Simulation summary

compound, space group, theory, remark, formation energy [eV per atom]
HfS2Cl2, C2/m, vdW-DF3-opt2, doubtful: it includes the strain energy of another functional's geometry, -1.58
Hf2AsP, R-3m, DFT-r2SCAN, doubtful: it includes the strain energy of another functional's geometry, -1.25